Computed values

niobium vanadium oxide (NbV₉O₁₀) in I4₁/a | r2SCAN+U | theoretical density 5.78 g cm⁻³ | decomposition energy (negative if stable) 112 meV per atom
thallium chromium sulfide (TlCrS₂) in R-3m | r2SCAN+rVV10 | theoretical density 6.53 g cm⁻³ | decomposition energy (negative if stable) 9 meV per atom | cohesive energy (E_coh) 3.91 eV per atom
lithium gallium carbide (Li₁₉Ga₈C₄₈) in P3m1 | r2SCAN+rVV10 | theoretical density 2.76 g cm⁻³ | decomposition energy (negative if stable) 15 meV per atom | cohesive energy (E_coh) 5.77 eV per atom | electronic DOS g(E_F) 0.15 per eV per atom
Th2CBr in R-3m | r2SCAN+rVV10 | theoretical density 10.05 g cm⁻³ | cohesive energy (E_coh) 6.44 eV per atom | electronic DOS g(E_F) 0.69 per eV per atom
lithium scandium ruthenium telluride (LiScRuTe) in F-43m | r²SCAN | theoretical density 7.15 g cm⁻³ | decomposition energy (negative if stable) 345 meV per atom | cohesive energy (E_coh) 4.16 eV per atom
schafarzikite-type MgSb₂O₄ | r²SCAN | theoretical density 5.11 g cm⁻³ | decomposition energy (negative if stable) -53 meV per atom | cohesive energy (E_coh) 4.51 eV per atom; vs experiment: density = 5.09 g/cm³
iridium niobium molybdenum telluride (IrNb₃Mo₂Te₈) in P1 | r2SCAN+rVV10 | theoretical density 7.62 g cm⁻³ | decomposition energy (negative if stable) 64 meV per atom | cohesive energy (E_coh) 4.69 eV per atom | electronic DOS g(E_F) 0.24 per eV per atom
nickel platinum boride (Ni₁₁Pt₂B₁₂) in C2/m | r²SCAN | theoretical density 9.14 g cm⁻³ | decomposition energy (negative if stable) 35 meV per atom | cohesive energy (E_coh) 5.69 eV per atom | electronic DOS g(E_F) 0.27 per eV per atom
potassium zinc zirconium sulfide (K₂Zn₂ZrS₅) in Cmc2₁ | r²SCAN | theoretical density 3.19 g cm⁻³ | decomposition energy (negative if stable) 37 meV per atom | cohesive energy (E_coh) 3.90 eV per atom
cadmium gallium oxide (CdGa₂O₄) in R-3m | r²SCAN | theoretical density 6.27 g cm⁻³ | decomposition energy (negative if stable) 113 meV per atom | cohesive energy (E_coh) 4.30 eV per atom; vs experiment: CdGa2O4 (spinel, Fd-3m): density = 6.62 g/cm³ (X-ray density)
Pd-Tl compound Pd₃Tl in Pmm2 | r²SCAN | theoretical density 13.08 g cm⁻³ | decomposition energy (negative if stable) 44 meV per atom | cohesive energy (E_coh) 3.80 eV per atom | electronic DOS g(E_F) 0.48 per eV per atom
Mn-Fe-Ni-Rh compound MnFeNi₄Rh₂ in P4mm | r²SCAN | theoretical density 9.41 g cm⁻³ | decomposition energy (negative if stable) 93 meV per atom | cohesive energy (E_coh) 4.76 eV per atom | electronic DOS g(E_F) 0.67 per eV per atom
sodium lithium hafnium nitride (NaLiHfN₂) in P3m1 | r²SCAN | theoretical density 6.48 g cm⁻³ | cohesive energy (E_coh) 4.85 eV per atom
B2 ZrIr | r²SCAN | theoretical density 13.18 g cm⁻³ | decomposition energy (negative if stable) 129 meV per atom | cohesive energy (E_coh) 7.25 eV per atom | electronic DOS g(E_F) 0.86 per eV per atom
BiSbSe₃ in P2₁/c | r2SCAN+D4 | theoretical density 6.56 g cm⁻³ | decomposition energy (negative if stable) 45 meV per atom
CuMgBeInTe₄ in Pc | r2SCAN+rVV10 | theoretical density 5.24 g cm⁻³ | decomposition energy (negative if stable) 28 meV per atom | cohesive energy (E_coh) 3.32 eV per atom
Mg-W-Ru compound Mg₄W₁₃Ru₁₂ in I-43m, spin-restricted | r²SCAN | theoretical density 13.81 g cm⁻³ | cohesive energy (E_coh) 6.32 eV per atom | electronic DOS g(E_F) 0.743 per eV per atom
CsCu2PaSe4 in C2/m | r²SCAN | theoretical density 5.83 g cm⁻³ | decomposition energy (negative if stable) -69 meV per atom | cohesive energy (E_coh) 4.30 eV per atom
Ba₂InSbSe₅ in Cmc2₁ | r2SCAN+rVV10 | theoretical density 5.57 g cm⁻³ | decomposition energy (negative if stable) -10 meV per atom | cohesive energy (E_coh) 3.99 eV per atom; vs experiment: Ba2InSbSe5 (orthorhombic): density = 5.65 g/cm³ (153 K, calculated from X-ray cell)
Mg₆O₅(O₂) in P4/mmm | r²SCAN | theoretical density 3.43 g cm⁻³ | cohesive energy (E_coh) 4.89 eV per atom
LiBaLaWO₆ in R3 | r²SCAN | theoretical density 7.19 g cm⁻³ | decomposition energy (negative if stable) 26 meV per atom | cohesive energy (E_coh) 6.23 eV per atom
CuMgGaSe3 in Cc | rev-vdW-DF2 | theoretical density 4.61 g cm⁻³ | decomposition energy (negative if stable) 35 meV per atom
tantalum nitride (Ta₇N₉) in C2/m | r²SCAN | theoretical density 12.94 g cm⁻³ | cohesive energy (E_coh) 7.42 eV per atom | electronic DOS g(E_F) 0.20 per eV per atom
GaZr₂O₄(AsO₄) in I-4 | r²SCAN | theoretical density 5.96 g cm⁻³ | decomposition energy (negative if stable) 3 meV per atom | cohesive energy (E_coh) 6.02 eV per atom
thulium titanium oxide (Tm₂TiO₅) in C2/c | HSE | theoretical density 6.98 g cm⁻³ | decomposition energy (negative if stable) 59 meV per atom
strontium palladium arsenide (SrPd₂As₂) in P4/nmm | r²SCAN | theoretical density 7.48 g cm⁻³ | decomposition energy (negative if stable) 8 meV per atom | cohesive energy (E_coh) 3.98 eV per atom | electronic DOS g(E_F) 0.48 per eV per atom
cesium gold selenide (Cs₂Au₃Se₄) in Fmmm | GGA-PBEsol | theoretical density 7.15 g cm⁻³ | decomposition energy (negative if stable) 142 meV per atom | electronic DOS g(E_F) 0.64 per eV per atom
scandium gallium boride (ScGaB) in P-3m1 | r²SCAN | theoretical density 4.74 g cm⁻³ | decomposition energy (negative if stable) 212 meV per atom | cohesive energy (E_coh) 4.90 eV per atom | electronic DOS g(E_F) 0.55 per eV per atom
nickel vanadium oxide (Ni₃V₂O₈) in P2₁/c | r2SCAN+U | theoretical density 4.57 g cm⁻³ | decomposition energy (negative if stable) 62 meV per atom; vs experiment: Ni3V2O8 (Cmce): density = 4.86 g/cm³ (powder, X-ray density, X-ray and neutron diffraction)
CsNaTeOF₆ in Cmc2₁ | r²SCAN | theoretical density 4.10 g cm⁻³ | decomposition energy (negative if stable) 28 meV per atom | cohesive energy (E_coh) 3.59 eV per atom
ZnAl₆GeP₈ in Pmn2₁ | r²SCAN | theoretical density 2.79 g cm⁻³ | cohesive energy (E_coh) 3.99 eV per atom
Co2Ir3Zn3 in P-6m2 | r²SCAN | theoretical density 13.91 g cm⁻³ | decomposition energy (negative if stable) 137 meV per atom | cohesive energy (E_coh) 4.45 eV per atom | electronic DOS g(E_F) 0.58 per eV per atom